Formula; Space group; System; Theory; Remark; Result; measured
Be6 Hg2 Mg1 Te12 Zn3; Cm; -; HSEsol; -; hole effective mass (harmonic mean over directions) 0.429 m_0; -
Zr2MoGe2; P4/mbm; -; GGA-PBEsol; -; volume per atom 17.4 Å³/atom; -
PtPd5; C2/m; -; BEEF-vdW; -; DOS within ~0.4 eV of E_F 1.747 states/eV per atom; -
Cd4ZnS5; Imm2; -; Stillinger-Weber (force field); -; "G_H 37.12 GPa; Young's modulus (Voigt–Reuss–Hill average) 93.11 GPa; Poisson's ratio from the Hill-averaged bulk and shear moduli 0.254; longitudinal wave velocity of the polycrystalline aggregate 4.883 km/s; transverse sound velocity v_t of the polycrystalline aggregate 2.804 km/s; Debye temperature (elastic) 322.6 K"; -
Al1 C2 Nb4 Zn1; P-6m2; neutral vacant niobium site (site 1 of 2), 32 atoms per supercell; HSEsol; -; DOS within ~0.4 eV of E_F 0.324 states/eV per atom; -
Au1 Mg1 N1 Ni2; P4/mmm; -; MACE-MPA-0 (machine-learned potential); -; bulk modulus 127 GPa; -
As8 Co3 Fe1 Rh4; Cm; -; PET-OMat-S (machine-learned potential); -; "transverse sound velocity v_t of the polycrystalline aggregate 2.663 km/s; Debye temperature (elastic) 361.6 K"; -
BaAuSbTe3; P21/m; -; GGA-PBEsol; doubtful: the gap is so narrow that the bands may be inverted; hole effective mass (harmonic mean over directions) 0.813 m_0; -
Al1 Cr12 Ga1 Ge2; Fm-3; -; N12; -; calculated VBM–CBM gap 0.00 eV; -
Hf2SnSSe5; P3m1; -; r2SCAN+D3(BJ); -; "unit cell dimension a 3.754 Å; lattice parameter c 18.53 Å"; -
Al1 O1 Sr3; Pm-3m; chlorine-for-oxygen substitution, substitution level 1/8; vdW-DF-cx; -; DOS within ~0.4 eV of E_F 0.635 states/eV per atom; -
WTiO4; Pmc21; F substituting for O (next to 2 W), 1 in 16; GGA-PBEsol; -; substitutional energy 1.17 eV; -
Al1 Ca1 Pt1 Sr1; R3m; -; HSE06 hybrid DFT; -; DOS within ~0.4 eV of E_F 0.632 states/eV per atom; -
Ag1 Co4 Ni3; P2/m; neutral vacant nickel site (next to 2 Ag, 7 Co and 3 Ni), relative to the pure elements, supercell of 32 atoms; GGA-PBEsol; -; formation energy E_f 1.68 eV; -
Ba1 Ga1 Pd1 Sr1(11-20) slab; R3m; 4.4 Å thick; HSE06 hybrid DFT; doubtful: it includes the strain energy of another functional's geometry; surface energy σ 0.49 J m-2; -
Ga3AlP2Sb2; R3m; Zn substituting for Ga (site 1 of 3), 1 in 12; GGA-PBEsol; -; DOS within ~0.4 eV of E_F 0.108 states/eV per atom; -
CaSnAs2O8; C2/m; neutral Ca vacancy, 48-atom cell, from the pure elements; r2SCAN meta-GGA; -; formation energy E_f 11.43 eV; -
Au2 Cu1 Ti1; P4/mmm; platinum-for-gold substitution, substitution level 1/16; HSE06 hybrid DFT; doubtful: the cells may differ in a second way, such as a distortion that only some of them made, so their differences needn't come from the stated change; "DOS within ~0.4 eV of E_F 0.376 states/eV per atom; degree of spin polarisation around E_F 12.62 %; total spin magnetic moment of the cell 8.055 μ_B; largest on-site spin moment 0.851 μ_B"; -
Ga4TeS3; Cm; sheet, 2 layers; HSE06+D3; -; cleavage energy 0.20 J m-2; -
Sc4Mo4B5C; P1; -; HSE06 hybrid DFT; -; volume per atom 13.8 Å³/atom; -
Mg2 Ni1 Si1(10-10) slab; P63/mmc; 7.1 Å thick; GGA-PBEsol; -; DOS within ~0.4 eV of E_F 0.460 states/eV per atom; -
As2 Cu1 U1; P4/nmm; -; GGA-PBEsol; -; volume per atom 17.8 Å³/atom; -
Li2BaSrSb2; P-3m1; -; r2SCAN meta-GGA; -; volume per atom 30.0 Å³/atom; -
Nb1 S2 Se6 W3; Imm2; neutral selenium-on-sulfur antisite defect, relative to the pure elements, supercell of 24 atoms; DFT-LDA; doubtful: it includes the strain energy of another functional's geometry; formation energy E_f 0.51 eV; -
Bi2 Co1 Hf4; C2/c; iridium-for-cobalt substitution, substitution level 1/4; vdW-DF2; doubtful: it includes the strain energy of another functional's geometry; substitutional energy -1.04 eV; -
Cd4 Mg3 O8 Zn1; Pmm2; fluorine-for-oxygen substitution (next to 5 Cd and 1 Zn), 12.5% F substitution; r2SCAN meta-GGA; -; "unit cell dimension a 3.090 Å; length of lattice vector b 6.236 Å; lattice parameter c 9.787 Å; mean distance between the dopant and its 6 nearest neighbours 2.441 Å; lattice volume change on a per-atom basis 4.008 %"; -
D019 Fe3Ga; P63/mmc; -; r2SCAN meta-GGA; -; "DOS within ~0.4 eV of E_F 0.610 states/eV per atom; degree of spin polarisation around E_F -43.60 %; largest on-site spin moment 2.627 μ_B"; Fe3Ga (Fm-3m): ordered moment = 1.5 μB (for Fe, 298 K, site A)
Ge1 S2 Sn1 Te2; C2; -; MS1; -; ΔE_f -0.19 eV/atom; -
Mg5 Rh6 Si1; Cmmm; -; SevenNet-0 (machine-learned potential); -; ΔE_f -0.62 eV/atom; -
Cl1 Sb1 Se1; R-3m; tin-for-antimony substitution, substitution level 1/8; DFT-LDA; doubtful; "total spin magnetic moment of the cell 0.018 μ_B; largest on-site spin moment 0.005 μ_B"; -
B2 Ta3(101) slab; P4/mbm; 5.8 Å thick; HSE12s; -; DOS within ~0.2 eV of E_F 0.395 states/eV per atom; -
In8 Sn3; C2/m; -; HISS; -; calculated VBM–CBM gap 0.00 eV; -